monoclinic hafnium(IV) oxide, Ni_{i} migration, charge state +2 | r2SCAN meta-GGA (remark: At the highest saddle the closed shell isn't the lowest electronic state; If the spin changes on the way, to 2 unpaired electrons, the barrier in r2SCAN could be as low as 3.27 eV; If the spin changes on the way, to 2 unpaired electrons, the barrier in HSE06 could be as low as 3.10 eV; this method missed its lab check) | migration barrier (within the (1 0 0) plane): 3.84 eV